{"formula": "half-Heusler CoTiAs", "xc": "PET-OMat-S+D3(BJ) (machine-learned potential)", "volume [Å³ per atom]": 14}